## RbCaBrI2 (space group P21/m), Te substitutional on Br, on 1 of 6 sublattice sites
HISS results
remark: doubtful: the result may have an error that comes from the set-up or the analysis
max. atomic spin moment m_s: 0.624 Bohr magnetons

## manganese nickel oxide Mn2NiO8 (space group P-3), atomically thin sheet, 1-layer
r2SCAN meta-GGA results
max. atomic spin moment m_s: 1.494 Bohr magnetons

## magnesium manganese iodide Mg2MnI6 (space group P-31m), atomically thin sheet, 1-layer
r2SCAN meta-GGA results
max. atomic spin moment m_s: 4.634 Bohr magnetons

## zinc vanadium oxide ZnVO3 (space group P-1)
r2SCAN meta-GGA results
max. atomic spin moment m_s: 0.803 Bohr magnetons